Simulation summary

According to optB88-vdW, GaLuRb₂Cl₆ in R-3, no. 148 has a CBM effective mass of 0.84 m_0.
At the GGA-PBEsol level, In₂Ag₂SeSTe₂ in C2, no. 5 shows a Voigt–Reuss–Hill shear modulus of 14.04 GPa, an E_VRH of 38.29 GPa, a maximum phonon frequency at Γ (simulation cell) of 279.4 cm^-1, an enthalpy of mixing ΔH_mix from the I212121 end members AgInSeTe and AgInSTe of -0.793 meV atom⁻¹, a ν (Hill average) of 0.363 and a longitudinal wave speed c_L in a polycrystal of 3.356 km/s.
According to HSE03, TiAg in Pmma has a calculated E_gap of 0.00 eV.
At the GGA-PBEsol level, FeTi in Cmmm, no. 65 (fixed MnFe cell) shows a lowest zone-centre optic mode frequency (negative when imaginary) of 101.2 cm^-1.
At the EAM (force field) level, Cu₂Ta in Fmmm, no. 69 (remark: doubtful: it relaxed to a cell whose proportions differ from the given one's by over 8%) shows a Debye temperature from elastic constants of 258.6 K.
According to rigid-ion Morse (force field), Ruddlesden-Popper ZrBa₂O₄ ((001) plane strained biaxially by -1.5%) has a strain energy E_s of 7.532 meV atom⁻¹ and a mean in-plane stress (negative in compression) of -4.912 GPa.
According to HSE, In3P2Sb in I-4m2 (at 3 GPa) has a calculated minimum direct band gap of 0.858 eV.
According to GGA-PBEsol, Zn₂Cd₂LaBa in P-3m1, no. 164 has a density of states within about 0.2 eV of the Fermi energy of 0.882 states/eV per atom, a Voigt–Reuss–Hill shear modulus of 13.89 GPa, an E_VRH of 37.22 GPa, a C11 of 83.86 GPa, a C12 of 38.36 GPa and a C13 of 19.34 GPa.
At the GGA-PBEsol level, In₂CuAg₃ in Pm, no. 6 shows a formation energy from the elements of -0.02 eV per atom.
At the r2SCAN+rVV10 level, Ca₃GeO₅ in P-43m, no. 215 shows a calculated E_gap of 3.08 eV.
At the GGA-PBEsol level, Sc₃MgO in Pmmm, no. 47 shows a formation energy from the elements of -1.26 eV per atom.
According to GGA-PBEsol, InGa4Sb5 in Imm2 has a formation energy from the elements of -0.10 eV per atom.